- La2PdCuGe2 (P-6m2), neutral Pd interstitial, 24-atom cell, from the pure elements: DFT-HSE06 (remark: doubtful: it includes the strain energy of another functional's geometry) E_form 0.4 eV
- IrAgCu6 (P4/mmm), neutral Cu_{Ir} center, 32-atom cell, μ_i = μ_i(pure element): TM (remark: doubtful: it includes the strain energy of another functional's geometry) E_form -0.6 eV